Calculated properties

compound & symmetry & system & theory & remark & ΔE$_{sub}$ [eV] \\
\hline
trigonal SnPt$_3$S$_2$Se$_6$ & P3m1 & antimony on the selenium site (site 6 of 6), 1/24 substitution & PET-OMat-S (machine-learned potential) & doubtful: it includes the strain energy of another functional's geometry & 0.33 \\
cubic argentous oxide & - & fluorine on the oxygen site, 1/8 substitution & GGA-PBE & doubtful & -0.44 \\
Ruddlesden–Popper Sr$_3$Ti$_2$O$_7$ & - & calcium on the strontium site (12-fold site), 1/6 substitution & MACE-MPA-0+D3(BJ) (machine-learned potential) & - & 0.35 \\
tetragonal ZrCuSiAs & P4/nmm & hafnium on the zirconium site, 1/8 substitution & PET-OMAD-S (machine-learned potential) & - & 0.34 \\